Simulation summary

According to ωB97X-D3(BJ), the gas-phase oxygen transfer NbCp(CO)3 + N2O → NbOCp(CO)3 + N2 has an activation entropy at 298 K and 1 bar (from separated reactants, singlet path) of -148.7 J/(mol K) and a zero-point contribution to the activation enthalpy (from separated reactants, singlet path) of -5.7 kJ/mol.
At the ωB97X-D3(BJ) level, the protonolysis reaction Ta(CH3O)5(g) + N2H4(g) → Ta(NH2NH)(CH3O)4(g) + CH3OH(g) shows an activation entropy at 298 K and 1 bar (from separated reactants, singlet path) of -181.1 J/(mol K) and a zero-point contribution to the activation enthalpy (from separated reactants, singlet path) of -3.9 kJ/mol.
At the ωB97X-D3(BJ) level, O + Ta(CH3O)5 → OH + Ta(CH3O)4(HCHO) (abstraction, gas phase) shows an activation entropy at 298 K and 1 bar (from separated reactants, triplet path) of -139.6 J/(mol K) and a zero-point contribution to the activation enthalpy (from separated reactants, triplet path) of -8.5 kJ/mol.
At the ωB97X-D3(BJ) level, the gas-phase protolysis Pt(CH3)3Cp + HI → Pt(CH3)3I + CpH shows an activation entropy at 298 K and 1 bar (from separated reactants, singlet path) of -160.8 J/(mol K) and a zero-point contribution to the activation enthalpy (from separated reactants, singlet path) of 3.3 kJ/mol.
At the ωB97X-D3(BJ) level, the gas-phase abstraction Cu(P(CH3)3)(acac) + O → Cu(P(CH2)(CH3)2)(acac) + OH (acac: acetylacetonate) shows an activation entropy at 298 K and 1 bar (from separated reactants, triplet path) of -143.0 J/(mol K) and a zero-point contribution to the activation enthalpy (from separated reactants, triplet path) of -10.8 kJ/mol.
At the ωB97X-D3(BJ) level, the gas-phase oxidative addition of CH3CH2I to IrH(CO)3 to form IrH(C2H5)I(CO)3 shows an activation entropy at 298 K and 1 bar (from separated reactants, singlet path) of -175.0 J/(mol K) and a zero-point contribution to the activation enthalpy (from separated reactants, singlet path) of 1.5 kJ/mol.
At the ωB97X-D3(BJ) level, the gas-phase protolysis MoO2(acac)2 + HCl → MoO2(acac)Cl + Hacac (Hacac: acetylacetone (enol), acac: acetylacetonate) shows an activation entropy at 298 K and 1 bar (from separated reactants, singlet path) of -137.0 J/(mol K) and a zero-point contribution to the activation enthalpy (from separated reactants, singlet path) of 3.5 kJ/mol.
According to ωB97X-D3(BJ), the gas-phase oxidative addition Ru(acac)2(CO) + CH3CH2I → Ru(C2H5)(acac)2I(CO) (acac: acetylacetonate) has an activation entropy at 298 K and 1 bar (from separated reactants, singlet path) of -184.0 J/(mol K) and a zero-point contribution to the activation enthalpy (from separated reactants, singlet path) of 1.9 kJ/mol.
At the PBE0-D3(BJ) level, the gas-phase reaction Y(NMe2)3 → YH(NMe2)2 + MeN=CH2 (remark: not checked against measurements; the saddle lies below the separated products) shows an activation entropy at 298 K and 1 bar (one step) of 8 J/(mol K).
At the ωB97X-D3(BJ) level, the protonolysis reaction Ga(C2H5)F2(g) + HF(g) → GaF3(g) + C2H6(g) shows an activation entropy at 298 K and 1 bar (from separated reactants, singlet path) of -142.3 J/(mol K) and a zero-point contribution to the activation enthalpy (from separated reactants, singlet path) of -1.9 kJ/mol.
According to ωB97X-D3(BJ), the gas-phase oxidative addition IrCp + NH3 → IrH(NH2)Cp has an activation entropy at 298 K and 1 bar (from separated reactants, triplet path) of -152.5 J/(mol K) and a zero-point contribution to the activation enthalpy (from separated reactants, triplet path) of -3.1 kJ/mol.
According to ωB97X-D3(BJ), the gas-phase abstraction Sc(Me-amd)Cp2 + H → Sc(CH3NC(CH2)NCH3)Cp2 + H2 (Me-amd: N,N'-dimethylacetamidinate) has an activation entropy at 298 K and 1 bar (from separated reactants, doublet path) of -104.7 J/(mol K) and a zero-point contribution to the activation enthalpy (from separated reactants, doublet path) of -5.5 kJ/mol.
According to ωB97X-D3(BJ), the protonolysis reaction Ru(OH)2F3(g) + H2O(g) → Ru(OH)3F2(g) + HF(g) has an activation entropy at 298 K and 1 bar (from separated reactants, doublet path) of -156.5 J/(mol K) and a zero-point contribution to the activation enthalpy (from separated reactants, doublet path) of -1.0 kJ/mol.